Crystal, Symmetry, Case, Theory, Remark, Result
(1 1 0)-oriented Tl2ReCl2Br4 surface, C2/m, 23.0 Å slab, HSE06, not the ground state, mean distance to the nearest neighbour 2.644 Å; distance between the film's outermost nuclei 21.16 Å; shortest distance between two atoms 2.344 Å
Ga3AlN2As2, Cm, "(010) surface, 7.1 Å film", r²SCAN, -, mean distance to the nearest neighbour 2.015 Å; distance between the film's outermost nuclei 6.613 Å; shortest distance between two atoms 1.826 Å
(1 0 1)-oriented BaScP surface, P4/nmm, 7.8 Å slab, r²SCAN, -, mean distance to the nearest neighbour 2.808 Å; distance between the film's outermost nuclei 6.585 Å; shortest distance between two atoms 2.570 Å
(0 1 0)-oriented In3Se4 surface, C2/m, 9.9 Å slab, r²SCAN, -, mean distance to the nearest neighbour 2.630 Å; distance between the film's outermost nuclei 10.14 Å; shortest distance between two atoms 2.451 Å
(0 1 0)-oriented La2RhSn4 surface, Amm2, 6.9 Å slab, GGA-PBEsol, -, mean distance to the nearest neighbour 2.861 Å; shortest distance between two atoms 2.536 Å
(0 1 0)-oriented Co3PdNi surface, Cmcm, 11.2 Å slab, r²SCAN, -, mean distance to the nearest neighbour 2.469 Å; distance between the film's outermost nuclei 10.12 Å; shortest distance between two atoms 2.446 Å
AgMnSe2, P-3m1, "(10-10) surface, 6.5 Å film", r²SCAN, -, mean distance to the nearest neighbour 2.613 Å; distance between the film's outermost nuclei 5.350 Å; shortest distance between two atoms 2.542 Å
(0 0 1)-oriented α-cristobalite SiO2 surface, P4_12_12, 8.8 Å slab, HSE06, -, mean distance to the nearest neighbour 1.578 Å; distance between the film's outermost nuclei 8.012 Å; shortest distance between two atoms 1.509 Å
Hf2VSe3Te3, Cm, "free-standing 2D crystal, 2-layer stack", r2SCAN+D3(BJ), -, mean distance to the nearest neighbour 2.671 Å; height between the outermost atoms 10.27 Å; mean spacing of the layers 6.654 Å
(0 1 0)-oriented InGa2BAs4 surface, Cm, 7.8 Å slab, HSE06, -, mean distance to the nearest neighbour 2.274 Å; distance between the film's outermost nuclei 6.831 Å; shortest distance between two atoms 2.045 Å
(11-20)-oriented Zr2Se surface, P6_3/mmc, 3.5 Å slab, r²SCAN, -, mean distance to the nearest neighbour 2.768 Å; distance between the film's outermost nuclei 2.846 Å; shortest distance between two atoms 2.768 Å
Y3N2, R-3m, "(11-20) surface, 6.9 Å film", r²SCAN, -, mean distance to the nearest neighbour 2.234 Å; distance between the film's outermost nuclei 5.368 Å; shortest distance between two atoms 2.161 Å
Ti5AlSb2, I4/mcm, "(101) surface, 9.2 Å film", r²SCAN, -, mean distance to the nearest neighbour 2.720 Å; distance between the film's outermost nuclei 7.935 Å; shortest distance between two atoms 2.633 Å
(11-20)-oriented SrCuAs surface, P-6m2, 10.4 Å slab, r²SCAN, -, mean distance to the nearest neighbour 2.591 Å; distance between the film's outermost nuclei 8.482 Å; shortest distance between two atoms 2.302 Å
(0 0 1)-oriented perovskite CaNbO3 surface, -, 5.5 Å slab, r²SCAN, -, mean distance to the nearest neighbour 2.015 Å; distance between the film's outermost nuclei 4.519 Å; shortest distance between two atoms 1.837 Å
(1 1 0)-oriented Ag7Al3 surface, Pmm2, 4.7 Å slab, r²SCAN, -, mean distance to the nearest neighbour 2.760 Å; distance between the film's outermost nuclei 2.485 Å; shortest distance between two atoms 2.703 Å